Co5Cu2 (R-3m) by DFT (PBEsol) -> density of states within about 0.2 eV of the Fermi level 0.900 states/eV per atom, spin polarisation near the Fermi level -63.56 %, shear modulus (Hill average) 96.88 GPa, Young's modulus (Hill average) 252.7 GPa, elastic constant C11 389.0 GPa, elastic constant C12 158.2 GPa
Ga5NAs4 (Imm2), (100) surface, 3.8 Å film by DFT (PBEsol) -> surface energy 0.49 J/m2
La1 Mg1 Rh1 Si2 (No. 119), (1 0 0) surface, t_film = 10.3 Å by vdW-DF3-opt1 (remark: doubtful: it includes the strain energy of another functional's geometry) -> surface energy 1.58 J/m2
Li2 Pb1 S2 Se1 (No. 36) by DFT (PBEsol) -> volume 23.7 Å³/atom